r²SCAN gives CuNi6V [P-6m2, #187] a highest spin moment in any atom-centred sphere of 0.28 μ_B. r²SCAN gives LaNiAu [P21/c] an unscreened plasma energy of the conduction electrons of 2.83 eV, a minimum principal-axis bare plasma energy ħω_p,min of 2.53 eV, a lowest volume plasmon energy E_p of 11.47 eV, a Q_LSP (−ε′/ε″) at 633 nm of 0.02, an α_s (opaque sample) of 43 % and a luminous transmittance T_lum for a 10 nm thin film of 23 %.